K$_{2}$AuBi (Cmcm, No. 63) by r²SCAN with spin–orbit coupling (remark: The undoped crystal's own electrons and holes change the coefficient by 10 μV/K or more up to 10¹⁸ per cm³ at 900 K, and the second set's often at heavier doping and lower temperature too. Those values hang on the gap, and on giving electrons and holes the same relaxation time. r2SCAN usually makes a gap too narrow. HSE06 gives these bands a gap of 1.28 eV) -> undoped Seebeck coefficient with scattering by density of states (600 K) -892 μV/K, undoped Seebeck coefficient with scattering by density of states (900 K) -591 μV/K
AgScSeS (R3m) by HSE06 with spin–orbit coupling -> undoped Seebeck coefficient with scattering by density of states (900 K) 816 μV/K
Sr2ZnPN (P21/m) by r²SCAN with spin–orbit coupling -> undoped Seebeck coefficient with scattering by density of states (600 K) 855 μV/K, undoped Seebeck coefficient with scattering by density of states (900 K) 586 μV/K
Li$_{4}$Ba$_{3}$Sb$_{4}$ (Immm, No. 71) by r²SCAN with spin–orbit coupling (remark: The undoped crystal's own electrons and holes change the coefficient by 10 μV/K or more up to 10²⁰ per cm³ at 300 K, up to 10²⁰ at 600 K and up to 10²⁰ at 900 K, and the second set's often at heavier doping and lower temperature too. Those values, of which some even have their sign reversed, hang on the overlap, and on giving electrons and holes the same relaxation time. r2SCAN can close a real gap. HSE06 gives these bands a gap of 0.02 eV) -> undoped Seebeck coefficient with scattering by density of states (300 K) -32 μV/K, undoped Seebeck coefficient with scattering by density of states (600 K) -55 μV/K, undoped Seebeck coefficient with scattering by density of states (900 K) -68 μV/K
Cu$_{2}$WSe$_{4}$ (P$\bar{4}$2m, No. 111) by r²SCAN with spin–orbit coupling (remark: The undoped crystal's own electrons and holes change the coefficient by 10 μV/K or more up to 10¹⁸ per cm³ at 900 K, and the second set's often at heavier doping and lower temperature too. Those values hang on the gap, and on giving electrons and holes the same relaxation time. r2SCAN usually makes a gap too narrow. HSE06 gives these bands a gap of 1.59 eV) -> undoped Seebeck coefficient with scattering by density of states (600 K) -164 μV/K, undoped Seebeck coefficient with scattering by density of states (900 K) -140 μV/K
Zr$_{3}$Pd$_{4}$Bi$_{2}$Sb$_{2}$ (I$\bar{4}$2m, No. 121) by HSE06 with spin–orbit coupling -> undoped Seebeck coefficient with scattering by density of states (600 K) -384 μV/K, undoped Seebeck coefficient with scattering by density of states (900 K) -250 μV/K
beta-NaFeO2-type MgSnN$_{2}$ by r²SCAN with spin–orbit coupling -> undoped Seebeck coefficient with scattering by density of states (900 K) -862 μV/K
Ta4Co5As5 (I-4) by r²SCAN with spin–orbit coupling (remark: The undoped crystal's own electrons and holes change the coefficient by 10 μV/K or more up to 10¹⁹ per cm³ at 900 K, and the second set's often at heavier doping and lower temperature too. Those values, of which some even have their sign reversed, hang on the gap, and on giving electrons and holes the same relaxation time. r2SCAN usually makes a gap too narrow. HSE06 gives these bands a gap of 1.81 eV; The holes are so heavy that they may hop rather than move in bands, which the calculation assumes) -> undoped Seebeck coefficient with scattering by density of states (900 K) -777 μV/K
WMo$_{2}$Te$_{6}$ (P3m1, No. 156) by r²SCAN with spin–orbit coupling (remark: The undoped crystal's own electrons and holes change the coefficient by 10 μV/K or more up to 10¹⁸ per cm³ at 600 K and up to 10¹⁹ at 900 K, and the second set's often at heavier doping and lower temperature too. Those values hang on the gap, and on giving electrons and holes the same relaxation time. r2SCAN usually makes a gap too narrow. HSE06 gives these bands a gap of 0.87 eV) -> undoped Seebeck coefficient with scattering by density of states (600 K) 525 μV/K, undoped Seebeck coefficient with scattering by density of states (900 K) 344 μV/K
Li4Pt3Si (R32) by HSE06 with spin–orbit coupling -> undoped Seebeck coefficient with scattering by density of states (300 K) 10 μV/K, undoped Seebeck coefficient with scattering by density of states (600 K) 21 μV/K, undoped Seebeck coefficient with scattering by density of states (900 K) 27 μV/K
CuTaS3 (Pnma) by r²SCAN with spin–orbit coupling (remark: The undoped crystal's own electrons and holes change the coefficient by 10 μV/K or more up to 10¹⁹ per cm³ at 600 K and up to 10²⁰ at 900 K, and the second set's often at heavier doping and lower temperature too. Those values, of which some even have their sign reversed, hang on the gap, and on giving electrons and holes the same relaxation time. r2SCAN usually makes a gap too narrow. HSE06 gives these bands a gap of 1.15 eV) -> undoped Seebeck coefficient with scattering by density of states (300 K) -170 μV/K, undoped Seebeck coefficient with scattering by density of states (600 K) -132 μV/K, undoped Seebeck coefficient with scattering by density of states (900 K) -144 μV/K
Ba$_{2}$ZnBi$_{2}$ (Ibam, No. 72) by HSE06 with spin–orbit coupling -> undoped Seebeck coefficient with scattering by density of states (300 K) 75 μV/K, undoped Seebeck coefficient with scattering by density of states (600 K) 64 μV/K, undoped Seebeck coefficient with scattering by density of states (900 K) 55 μV/K
YAlSi (Cmcm, No. 63) by r²SCAN with spin–orbit coupling (remark: The undoped crystal's own electrons and holes change the coefficient by 10 μV/K or more up to 10²¹ per cm³ at 300 K, up to 10²¹ at 600 K and up to 10²¹ at 900 K, and the second set's often at heavier doping and lower temperature too. Those values hang on the overlap, and on giving electrons and holes the same relaxation time. r2SCAN can close a real gap) -> undoped Seebeck coefficient with scattering by density of states (300 K) 5 μV/K, undoped Seebeck coefficient with scattering by density of states (600 K) 3 μV/K, undoped Seebeck coefficient with scattering by density of states (900 K) -1 μV/K
Y$_{4}$SnTe$_{4}$ (C2/m, No. 12) by r²SCAN with spin–orbit coupling (remark: The undoped crystal's own electrons and holes change the coefficient by 10 μV/K or more up to 10²⁰ per cm³ at 300 K, up to 10²⁰ at 600 K and up to 10²⁰ at 900 K, and the second set's often at heavier doping and lower temperature too. Those values, of which some even have their sign reversed, hang on the overlap, and on giving electrons and holes the same relaxation time. r2SCAN can close a real gap. HSE06 gives these bands no gap) -> undoped Seebeck coefficient with scattering by density of states (300 K) -13 μV/K, undoped Seebeck coefficient with scattering by density of states (600 K) -15 μV/K, undoped Seebeck coefficient with scattering by density of states (900 K) -20 μV/K
CaSnS2 (P21/m) by r²SCAN with spin–orbit coupling (remark: The undoped crystal's own electrons and holes change the coefficient by 10 μV/K or more up to 10¹⁸ per cm³ at 900 K, and the second set's often at heavier doping and lower temperature too. Those values hang on the gap, and on giving electrons and holes the same relaxation time. r2SCAN usually makes a gap too narrow. HSE06 gives these bands a gap of 0.81 eV) -> undoped Seebeck coefficient with scattering by density of states (300 K) -259 μV/K, undoped Seebeck coefficient with scattering by density of states (600 K) 8 μV/K, undoped Seebeck coefficient with scattering by density of states (900 K) 62 μV/K
BaNpO$_{4}$(OH)·H$_{2}$O (P$\bar{1}$, No. 2) by r²SCAN with spin–orbit coupling (remark: The undoped crystal's own electrons and holes change the coefficient by 10 μV/K or more up to 10¹⁸ per cm³ at 900 K, and the second set's often at heavier doping and lower temperature too. Those values hang on the gap, and on giving electrons and holes the same relaxation time. r2SCAN usually makes a gap too narrow. HSE06 gives these bands a gap of 3.18 eV; The holes are so heavy that they may hop rather than move in bands, which the calculation assumes) -> undoped Seebeck coefficient with scattering by density of states (900 K) 777 μV/K
CaZrN$_{2}$ (R$\bar{3}$m, No. 166) by HSE06 with spin–orbit coupling -> undoped Seebeck coefficient with scattering by density of states (900 K) -294 μV/K
CuScZrSe$_{4}$ (Imma, No. 74) by r²SCAN with spin–orbit coupling (remark: The undoped crystal's own electrons and holes change the coefficient by 10 μV/K or more up to 10¹⁹ per cm³ at 300 K, up to 10²⁰ at 600 K and up to 10²⁰ at 900 K, and the second set's often at heavier doping and lower temperature too. Those values, of which some even have their sign reversed, hang on the overlap, and on giving electrons and holes the same relaxation time. r2SCAN can close a real gap. HSE06 gives these bands a gap of 0.31 eV) -> undoped Seebeck coefficient with scattering by density of states (300 K) -45 μV/K, undoped Seebeck coefficient with scattering by density of states (600 K) -55 μV/K, undoped Seebeck coefficient with scattering by density of states (900 K) -47 μV/K
CdZnSe$_{2}$ (Cm, No. 8) by HSE06 with spin–orbit coupling -> undoped Seebeck coefficient with scattering by density of states (900 K) -982 μV/K
CuHgInTe$_{3}$ (Cm, No. 8) by r²SCAN with spin–orbit coupling (remark: The undoped crystal's own electrons and holes change the coefficient by 10 μV/K or more up to 10¹⁹ per cm³ at 300 K, up to 10¹⁹ at 600 K and up to 10²⁰ at 900 K, and the second set's often at heavier doping and lower temperature too. Those values, of which some even have their sign reversed, hang on the gap, and on giving electrons and holes the same relaxation time. r2SCAN usually makes a gap too narrow. HSE06 gives these bands a gap of 0.34 eV) -> undoped Seebeck coefficient with scattering by density of states (300 K) -79 μV/K, undoped Seebeck coefficient with scattering by density of states (600 K) -54 μV/K, undoped Seebeck coefficient with scattering by density of states (900 K) -44 μV/K
cubic BaSnO$_{3}$ (Pm$\bar{3}$m, No. 221) by r²SCAN with spin–orbit coupling -> undoped Seebeck coefficient with scattering by density of states (900 K) -809 μV/K
monoclinic AgSbS$_{2}$ (C2/c, No. 15) by r²SCAN with spin–orbit coupling -> undoped Seebeck coefficient with scattering by density of states (900 K) -775 μV/K
Zr3Ni2Pd2Sb4 (Pm) by r²SCAN with spin–orbit coupling (remark: The undoped crystal's own electrons and holes change the coefficient by 10 μV/K or more up to 10²¹ per cm³ at 300 K, up to 10²¹ at 600 K and up to 10²¹ at 900 K, and the second set's often at heavier doping and lower temperature too. Those values, of which some even have their sign reversed, hang on the overlap, and on giving electrons and holes the same relaxation time. HSE06 gives these bands no gap) -> undoped Seebeck coefficient with scattering by density of states (300 K) 21 μV/K, undoped Seebeck coefficient with scattering by density of states (600 K) 28 μV/K, undoped Seebeck coefficient with scattering by density of states (900 K) 25 μV/K
CaSn$_{4}$Se$_{5}$ (Immm, No. 71) by HSE06 with spin–orbit coupling -> undoped Seebeck coefficient with scattering by density of states (300 K) 294 μV/K, undoped Seebeck coefficient with scattering by density of states (600 K) 186 μV/K, undoped Seebeck coefficient with scattering by density of states (900 K) 131 μV/K
ZrOTe (P4/nmm, No. 129) by r²SCAN with spin–orbit coupling (remark: The undoped crystal's own electrons and holes change the coefficient by 10 μV/K or more up to 10¹⁸ per cm³ at 600 K and up to 10¹⁹ at 900 K, and the second set's often at heavier doping and lower temperature too. Those values hang on the gap, and on giving electrons and holes the same relaxation time. r2SCAN usually makes a gap too narrow. HSE06 gives these bands a gap of 1.03 eV) -> undoped Seebeck coefficient with scattering by density of states (600 K) 508 μV/K, undoped Seebeck coefficient with scattering by density of states (900 K) 348 μV/K
Bi$_{3}$InS$_{6}$ (R3m, No. 160) by r²SCAN with spin–orbit coupling (remark: The undoped crystal's own electrons and holes change the coefficient by 10 μV/K or more up to 10¹⁸ per cm³ at 600 K and up to 10¹⁹ at 900 K, and the second set's often at heavier doping and lower temperature too. Those values, of which some even have their sign reversed, hang on the gap, and on giving electrons and holes the same relaxation time. r2SCAN usually makes a gap too narrow. HSE06 gives these bands a gap of 0.81 eV) -> undoped Seebeck coefficient with scattering by density of states (300 K) -829 μV/K, undoped Seebeck coefficient with scattering by density of states (600 K) -500 μV/K, undoped Seebeck coefficient with scattering by density of states (900 K) -361 μV/K
Sm$_{4}$N$_{2}$S$_{3}$ (C2/m, No. 12) by r²SCAN with spin–orbit coupling -> undoped Seebeck coefficient with scattering by density of states (900 K) 18 μV/K
BaAu$_{2}$GeTe$_{4}$ (I222, No. 23) by r²SCAN with spin–orbit coupling (remark: The undoped crystal's own electrons and holes change the coefficient by 10 μV/K or more up to 10¹⁹ per cm³ at 300 K, up to 10²⁰ at 600 K and up to 10²⁰ at 900 K, and the second set's often at heavier doping and lower temperature too. Those values hang on the overlap, and on giving electrons and holes the same relaxation time. r2SCAN can close a real gap. HSE06 gives these bands a gap of 0.11 eV) -> undoped Seebeck coefficient with scattering by density of states (300 K) -14 μV/K, undoped Seebeck coefficient with scattering by density of states (600 K) -25 μV/K, undoped Seebeck coefficient with scattering by density of states (900 K) -22 μV/K
PrCuPb (P6$_{3}$/mmc, No. 194) by r²SCAN with spin–orbit coupling (remark: The undoped crystal's own electrons and holes change the coefficient by 10 μV/K or more up to 10²¹ per cm³ at 300 K, up to 10²¹ at 600 K and up to 10²¹ at 900 K, and the second set's often at heavier doping and lower temperature too. Those values, of which some even have their sign reversed, hang on the overlap, and on giving electrons and holes the same relaxation time. r2SCAN can close a real gap. In the DFT code and without spin-orbit coupling, HSE06 gives these bands no gap) -> undoped Seebeck coefficient with scattering by density of states (300 K) 16 μV/K, undoped Seebeck coefficient with scattering by density of states (600 K) 20 μV/K, undoped Seebeck coefficient with scattering by density of states (900 K) 21 μV/K
CuPt-ordered Ga$_{2}$AsP (R3m, No. 160) by HSE06 with spin–orbit coupling -> undoped Seebeck coefficient with scattering by density of states (900 K) -360 μV/K
CdI2-type SiS2 (P-3m1) by r²SCAN with spin–orbit coupling -> undoped Seebeck coefficient with scattering by density of states (900 K) -823 μV/K
Pb2Ti3O8 (C2/m) by r²SCAN with spin–orbit coupling -> undoped Seebeck coefficient with scattering by density of states (900 K) 952 μV/K